Computed values

tetragonal GaCu2BTe4 (#82) | r2SCAN+rVV10 | formation energy per atom: -0.09 eV/atom